compound; case; theory; Sn–O distance for the bond formed in the reaction, in the product [Å]; H–O distance for the bond formed in the reaction, in the product [Å]
hydroxylated bixbyite In2O3(111) with 3.4×10¹⁴ cm⁻² bridging OH groups; "reaction O-SnMe(NMe2)2* + H2O → O-SnMe(NMe2)(OH)* + HNMe2 (co-reactant's ligand exchange; following O-H* + SnMe(NMe2)3 → O-SnMe(NMe2)2* + HNMe2; the grafted Sn is bonded to one O of the surface), A = 1.78 nm² per surface cell"; r²SCAN+rVV10; 1.99; 0.97